Hf0.5Zr0.5O2/SiO2 bilayer on (001) silicon, Si atom (bonded to 1 H at 1.59 Å and 3 Si at 2.33 to 2.34 Å; bonded to the added H; 7.0 Å into the Si from the Si/SiO2 interface at the channel's upper face) at interstitial H (charge +1; 7.8 Å into the Si from the Si/SiO2 interface at the channel's lower face) in a stack by HSE06 ΔSCF (remark: atoms' shifts narrowly missed their lab check; one small model of the interface; the frozen core made Si's shifts 12% too large in test molecules) => BE(Si 2p) − mean BE(Si 2p inside defect-free Si) 1.06 eV
short-circuited Ir(111)/Hf0.5Zr0.5O2(111)/Ir(111) capacitor with the film in the ferroelectric Pca2_1 phase, 6 cation planes thick, ordered alloy, fcc Ir strained to fit the film, abrupt single-domain model, polarization counted from cubic fluorite, with 1/2 O removed for each outermost cation at its top interface, polarized toward the top interface by RPBE on r2SCAN+rVV10 geometries (remark: not checked against measurements; includes any change in the interface's reconstruction) => energy of the oxygen-poor interface relative to the stoichiometric one (uncorrected, chemical potential set by O2 at 0 K) 2.42 eV per O removed
gaseous HfCp2Cl2, name: dichlorobis(cyclopentadienyl)hafnium by G0W0@ωB97X-D3(BJ)//ωB97X-D3(BJ) (remark: not checked against measurements) => EB of occupied level 7 (numbered from the HOMO, degenerate levels grouped) 13.5 eV, EB of occupied level 8 (numbered from the HOMO, degenerate levels grouped) 13.6 eV, EB of occupied level 9 (numbered from the HOMO, degenerate levels grouped) 14.2 eV, EB of occupied level 10 (numbered from the HOMO, degenerate levels grouped) 14.5 eV, EB of occupied level 11 (numbered from the HOMO, degenerate levels grouped) 18.0 eV, EB of occupied level 12 (numbered from the HOMO, degenerate levels grouped) 18.5 eV
orthorhombic antipolar ZrO2 (space group No. 61, Pbca) containing erbium on 6.25% of its cation sites and charge-balancing oxygen vacancies on 1.56% of its O sites, epitaxially strained to the (001) plane of the polar phase at +2% biaxial strain, in its own lowest-energy orientation, single Zr30Er2O63 SQS by HSE06 on r2SCAN+rVV10 geometries (remark: not checked against measurements; 4f levels left out) => HOMO offset relative to the polar Pca2_1 film, with levels aligned at the anions -0.09 eV, E_CBM − E_CBM(polar Pca21 film), aligned at the anions 0.05 eV
MoN (No. 62), F bound to the N vacancy, fluorine with 6 Mo and 2 N in its coordination shell by RPBE on rescaled r2SCAN geometries (remark: not checked against measurements) => binding energy Eb between the vacancy and the F interstitial (zero-point vibrations omitted, positive if binding is favourable) 3.31 eV, zero-point-corrected vacancy binding energy E_bind of interstitial F (ZPE from r2SCAN, positive when binding is favorable) 3.34 eV
amorphous In-Ga oxide (In:Ga = 1:2), O atom (bonded to 3 Ga; 2.85 Å from the defect) at an O vacancy holding one H (charge -1; as H on metal; the missing O was bonded to 2 In and 1 Ga; nearest metals In at 1.9 Å, In at 1.9 Å, Ga at 1.9 Å, In at 3.3 Å and Ga at 3.5 Å) by HSE06 on r2SCAN geometries (remark: such values missed their lab check; a learned potential made the glass; metals trap two of the electrons, and in HSE06 such forms are almost never as stable as charge +1) => ¹⁷O quadrupole coupling C_Q (eQV_zz/h) 4.86 MHz
gas-phase dissociative electron attachment e⁻ + Sc(SiMe3)Cl2 → ScCl2⁻ + SiMe3 by CCSD(T)//ωB97X-D3(BJ) (remark: not checked against measurements; spin-contaminated) => 0 K thermochemical threshold energy 0.87 eV
fluorinated rutile SnO2(110) (9.3 F/nm²), reaction Sn* + 4 F* + 2 CH3OH(g) → Sn vacancy + SnF2(OCH3)2(g) + 2 HF(g) at a top Sn atom (originally bonded to 5 O and 1 F), 1.29 nm^2 surface supercell by RPBE//r2SCAN+rVV10 (remark: r2SCAN+rVV10 missed its lab check on which materials etch; its electronic state is in doubt; sensitive to the slab's thickness) => overall reaction energy, normalised to the number of atoms removed 3.25 eV
gaseous AuF3, name: gold trifluoride by binary-encounter-Bethe (BEB) theory on G0W0 levels//ωB97X-D3(BJ) (remark: not checked against measurements) => Maxwell-averaged electron ionisation rate coefficient ⟨σv⟩ at Te = 2 eV 4.2e-17 m³/s, Maxwell-averaged electron ionisation rate coefficient ⟨σv⟩ at Te = 3 eV 6e-16 m³/s, Maxwell-averaged electron ionisation rate coefficient ⟨σv⟩ at Te = 5 eV 6e-15 m³/s, Maxwell-averaged electron ionisation rate coefficient ⟨σv⟩ at Te = 10 eV 4.3e-14 m³/s
clean Cu2O(111) slab, surface O atom (bonded to 2 Cu, and to Si of the adsorbate; 0.3 Å above the adsorbate-free surface's top heavy atom) beside reacted SiH3(NiPr2) (split into C6H16NSi (on Cu and O) and H (on Cu)), adsorbate coverage of 0.81 per nm² by HSE06 ΔSCF on r2SCAN+rVV10 geometries (remark: its lab check passed, but had no case like this; another termination may be more stable; the surface is metastable, as it has a lower form; includes a rearrangement of the slab; other products may be lower) => BE(O 1s) relative to E_vac of the surface prior to adsorption (single-line experimental calibration) 536.24 eV, O 1s relative binding energy (substrate line set to zero) 0.57 eV
In-Ga-Zn oxide (amorphous, 3:1:1 metal atomic ratio), O atom (bonded to 1 In, 1 Ga and 2 Zn; 3.14 Å from the defect) at interstitial H (charge -1; as H on metal; nearest metals Zn at 1.6 Å, Ga at 1.8 Å, In at 3.1 Å, In at 3.3 Å and In at 3.3 Å) by HSE06 on r2SCAN geometries (remark: such values missed their lab check; a learned potential made the glass; usually not the lowest form at this charge) => ¹⁷O quadrupole coupling C_Q (eQV_zz/h) -2.49 MHz
CH3CH2CH* → CH3CH2C* + H* on Al/Cu-terminated θ-CuAl2(101) by harmonic transition-state theory on RPBE//rev-vdW-DF2 => base-10 logarithm of the forward reaction rate constant in s⁻¹ at 200 °C 1.0, base-10 logarithm of the forward reaction rate constant in s⁻¹ at 300 °C 3.1, base-10 logarithm of the forward reaction rate constant in s⁻¹ at 400 °C 4.6, log₁₀(k_−1/s⁻¹), reverse step, per site with θ = 1 for each reacting adsorbate, T = 300 °C 6.1
hydroxylated (-111) surface of monoclinic ZrO2 with 4.5 bridging OH groups per nm², O atom (bonded to H and C; donating an H bond to O) of intact adsorbed tBuCOOH, adsorbate coverage of 0.75 per nm² by HSE06 ΔSCF on r2SCAN+rVV10 geometries (remark: not checked against measurements; at best metastable, as a reacted form is lower) => core-level O 1s binding-energy shift (relative to O bonded to H and C in gaseous tBuCOOH) -1.66 eV
2H-WSe2, pair made of substitutional P on the Se site and a W vacancy, 2H polytype, at the measured lattice, charge -1, Cs symmetry, local vibrational mode: the highest of 2 by HSE06 (remark: the ground state's spin is unsure) => wave number within the harmonic approximation 419 cm-1
C (Fd-3m), interstitial C, net spin 1 μB at charge -1 and 0 μB at charge -2, in a metastable form at charge -2 by r2SCAN (remark: one charge would lose its carrier to a band; such barriers missed their lab check, and real ones can be far lower) => classical thermal barrier for electron capture from the 1D configuration-coordinate model, starting charge state -1 0.84 eV, electron capture barrier from Marcus theory (initial charge state -1) 0.92 eV
low-density non-crystalline InGaZnO4 (mass density 5.53 g/cm³), O atom (bonded to 1 In, 1 Ga and 1 Zn; 3.34 Å from the defect) at an O vacancy with one H 2.5 Å away (charge -1; as H on metal; the missing O was bonded to 4 In; the metals nearest to the vacant site are In at 1.9 Å, In at 2.0 Å, In at 2.5 Å, In at 2.7 Å and Ga at 3.6 Å) by r2SCAN (remark: not checked against measurements; a learned potential made the glass; metals trap two of the electrons, and in HSE06 such forms are almost never as stable as charge +1; includes a lasting rearrangement of the glass; without the cell's charged background, about 0.2 eV higher per unit of positive charge; with the core hole its sign may differ) => O 1s BE shift (initial state only) vs. mean O BE of the defect-free film -0.56 eV, O 1s binding energy shift without final-state effects, relative to the same atom in the absence of the defect -0.27 eV